DFT results

Task: estimate the DFT-LDA result for Si2 V1 Zr1 [Pmn21].
Answer: a 3.667 Å, unit cell dimension b 6.420 Å, cell length c 5.032 Å, D_calc 5.561 g/cm³, average nearest-neighbor distance 2.479 Å and shortest interatomic distance 2.404 Å

Task: estimate the PET-OMAD-S (machine-learned potential) result for In3AsSb2 [P3m1].
Answer: enthalpy of formation -0.1 eV/atom

Q: What does SevenNet-l3i5 (machine-learned potential) give for a H_i^{0} center in Ca2 N2 Zn1 [I4/mmm] (pure-element reservoirs, 25-atom supercell)?
A: The E_form is -0.6 eV.

Q: What does r2SCAN meta-GGA give for a (1 1 1) slab of potassium telluride (K2Te) [Fm-3m] (19.0 Å thick film)?
A: The ionization potential (IP) is 3.6 eV.

Experimentally, Y2O3 (Ia-3) has an electron affinity of 1.84 eV.
Task: estimate the HSEsol result for A-type yttrium oxide (0001) [P-3m1] (11.6 Å thick film).
Answer: electron affinity (EA) 1.9 eV

Task: estimate the r2SCAN meta-GGA result for MgCdZn6O8 [Cm].
Answer: electron effective mass m* 0.20 mₑ

Q: What does PBE+D3(BJ) give for a two-dimensional (2D) nanosheet of yttrium bromide (YBr3) [C2/m] (layer count 1)?
A: The electron affinity (EA) is 3.5 eV.

Task: estimate the revPBE result for a N_O center (next to 3 Mg and 2 Zn) in Mg1 O2 Zn1 [P-6m2] (25% N-doped) (remark: doubtful: the moment doesn't fit the electron count, so bands are partly filled on this k-mesh).
Answer: M_tot per cell 0.885 Bohr magnetons and maximum spin magnetic moment on a single atom 0.406 Bohr magnetons

Task: estimate the r2SCAN meta-GGA result for the (001) surface of wilkmanite (Ni3Se4) [C2/m] (10.5 Å film).
Answer: average nearest-neighbor distance 2.314 Å, geometric slab thickness excluding atomic radii 9.915 Å and shortest interatomic distance 2.250 Å

In the lab, TiO2 (anatase, I41/amd) shows an electron affinity of 4.2 eV.
Q: What does RPBE give for a (1 1 0) slab of anatase (titanium dioxide) (9.3 Å thick film)?
A: The electron affinity (EA) is 4.2 eV.

Q: What does r2SCAN meta-GGA give for Al2 Ga1 O6 Sc1 [R3] (remark: doubtful: it includes the strain energy of another functional's geometry)?
A: The enthalpy of formation is -3.1 eV/atom.

Task: estimate the DFT (PBEsol) result for Al1 In2 N1 Sb2 (11-20) [P3m1] (8.3 Å thick film).
Answer: average nearest-neighbor distance 2.345 Å, geometric slab thickness excluding atomic radii 7.609 Å and shortest interatomic distance 1.803 Å

Q: What does vdW-DF-cx give for Co1 Ga2 (0 0 1) [P4/mmm] (5.7 Å thick film)?
A: The DOS within ~0.2 eV of E_F is 0.775 states/eV per atom.

Task: estimate the HSE06+D4 result for As1 Bi1 Ga1 In1 (11-20) [R3m] (8.8 Å thick film).
Answer: calculated minimum direct energy gap 1.098 eV

Task: estimate the DFT (PBE) result for Fe substituting for Ga (next to 1 In and 3 Se) in InGa3Se2S2 [P3m1] (1 in 12) (remark: doubtful: the moment doesn't fit the electron count, so bands are partly filled on this k-mesh).
Answer: M_tot per cell 4.102 Bohr magnetons and maximum spin magnetic moment on a single atom 3.133 Bohr magnetons

Measurements on CoSb2 (P21/c) find a formation enthalpy of -54 kJ/mol (298 K).
Q: What does DFT (PBE) give for arsenopyrite-type cobalt diantimonide?
A: The enthalpy of formation is -0.2 eV/atom.

Task: estimate the DFT-LDA result for a neutral Se vacancy (2-fold site) in CsFeSe2 [Immm] (32-atom cell) (remark: doubtful: the average over energy may be far from the value at the Fermi level itself, and can even change the other way).
Answer: spin polarisation near the Fermi level 7.24 %

Task: estimate the r2SCAN meta-GGA result for the (110) surface of B2 MnPd [Pm-3m] (8.7 Å film) (remark: not the ground state).
Answer: workfunction 4.4 eV

Q: What does PET-OMAD-S (machine-learned potential) give for Ga6 Nb1 Ta1 (0 1 0) [C2/m] (3.8 Å thick film)?
A: The specific surface energy is 1.6 J/m^2.

Q: What does SCC-DFTB (tight binding) give for 4H-silver (0001) (11.9 Å thick film)?
A: The DOS within ~0.2 eV of E_F is 0.352 states/eV per atom.

Task: estimate the DFT (PBEsol) result for Mo2 Nb1 Ti1 (0 1 0) [Imm2] (6.6 Å thick film).
Answer: average nearest-neighbor distance 2.640 Å, geometric slab thickness excluding atomic radii 4.360 Å and shortest interatomic distance 2.581 Å

Q: What does DFT (PBE) give for an Al_As^{0} center (next to 4 Al) in Al3 As4 Ga1 [Amm2] (32-atom supercell) (remark: doubtful: the moment doesn't fit the electron count, so bands are partly filled on this k-mesh)?
A: The M_tot per cell is 1.332 Bohr magnetons and the maximum spin magnetic moment on a single atom is 0.446 Bohr magnetons.

Q: What does DFT (PBEsol) give for Al1 Ga1 In2 O6 [Cm]?
A: The average distance from Ga to its 4 nearest neighbors is 1.850 Å and the average distance from Al to its 4 nearest neighbors is 1.804 Å.

Task: estimate the PET-MAD-S 1.6 (machine-learned potential) result for Al1 As2 In2 P1 [Cm].
Answer: enthalpy of formation -0.5 eV/atom

Q: What does r2SCAN meta-GGA give for a (0 1 0) slab of indium(I) iodide (InI) [Cmcm] (6.2 Å thick film)?
A: The ionization potential (IP) is 5.0 eV.

Q: What does MACE-MPA-0 (machine-learned potential) give for a Ge_Ga center (site 3 of 6) in Ga3 N2 P1 [P3m1] (1 in every 18 substituted)?
A: The ΔE_sub is 0.6 eV.

Q: What does DFT-LDA give for CoNiSi4 [Pmmn]?
A: The calculated band gap is 0.0 eV.

Task: estimate the WC result for Mg1 Zr1 [R-3m].
Answer: DOS within ~0.2 eV of E_F 0.607 states/eV per atom and mean Fermi speed 4.254 10⁵ m/s

Task: estimate the DFT-LDA result for S7 Sn3 Te1 Ti1 [R3m].
Answer: calculated HOMO-LUMO energy gap ΔE_HL 0.000 eV

Task: estimate the CHGNet 0.3.0+D3(BJ) (machine-learned potential) result for the (010) surface of GeSnO4 [Cmmm] (13.1 Å film).
Answer: specific surface energy 1.2 J/m^2

Q: What does rev-vdW-DF2 give for a two-dimensional (2D) nanosheet of Mo1 Se1 Te1 [P63mc] (2L) (remark: doubtful)?
A: The electron affinity (EA) is 5.0 eV.

Task: estimate the DFT (PBE) result for Ge2TeSe [Pm].
Answer: D_calc 5.572 g/cm³, average nearest-neighbor distance 2.698 Å, average distance from Te to its 3 nearest neighbors 2.869 Å and average distance from Se to its 3 nearest neighbors 2.658 Å